{"formula": "HfGeO4", "sg": "I-4m2", "xc": "PBEsol", "calculated density [g/cm^3]": 7.125, "mean nearest-neighbour distance [angstrom]": 1.928, "unit-cell edge length a [angstrom]": 3.811, "length of lattice vector c [angstrom]": 10.11, "⟨d⟩ from the Ge site to its 6 NNs [angstrom]": 1.927}
{"formula": "LiNiSn4", "sg": "I4/mcm", "xc": "PBE", "unit-cell edge length a [angstrom]": 6.542, "length of lattice vector c [angstrom]": 11.94}
{"formula": "SnZrWS6", "sg": "P3m1", "xc": "LDA", "remark": "doubtful: it includes the strain energy of another functional's geometry", "E_form [eV atom⁻¹]": -0.90}
{"formula": "CoPtNi2", "sg": "P2/m", "xc": "PBE", "DOS near E_F (about ±0.2 eV) [states/eV per atom]": 1.364, "average Fermi velocity [10⁵ m/s]": 2.507, "near-E_F spin polarization [%]": -72.45, "maximum spin magnetic moment on a single atom [μB]": 1.791}